DFT results

Within DFT-HSE06, intermetallic Ni₂AuSn₂ (space group P3m1) (under 3 GPa pressure) (remark: without LO-TO splitting) is found to have a highest-frequency Γ mode without LO–TO splitting of 249 cm-1.
Within DFT-HSE06, InAl₃P₂Sb₂ (space group P3m1) (remark: without LO-TO splitting) is found to have a highest-frequency Γ mode without LO–TO splitting of 433 cm-1.